orthorhombic La₂MgBi₅ in Cmmm by r2SCAN+rVV10 => unscreened Drude plasma frequency ħω_p 4.64 eV, lowest bare plasma energy over all polarisations 3.94 eV, lowest-energy plasmon 14.18 eV, localized surface plasmon resonance quality factor −ε1/ε2 at 633 nm 0.26, opaque-surface solar absorptance α_sol 34 %, luminous transmittance T_lum for a 10 nm thin film 21 %
orthorhombic Rb₄Cd₂PbSn in Amm2 by r2SCAN+SOC => magnitude of the valence-band spin splitting 4 meV, α (VB spin splitting) 0.20 eV Å, conduction-band spin splitting 11 meV, linear spin-splitting coefficient of the conduction band 0.24 eV Å